First-principles data

formula  space group  system  functional  remark  result
silver(I) cyanide  R3m  (10-10) surface plane  r2SCAN+rVV10  -  surface energy 0.2 J/m2
KLiO  Cmce  -  DFT (r2SCAN)  -  net magnetic moment 0.0 μB/atom
ErNiSn  Pnma  -  r2SCAN, for the best-conducting or the mean polarisation  above a zero of ε1 at 1.23 eV that is too damped to count  energy of the lowest plasmon for the best-conducting or the mean polarisation 14.91 eV
Ga4AsP3  P-43m  -  DFT (r2SCAN)  -  net magnetic moment 0.0 μB/atom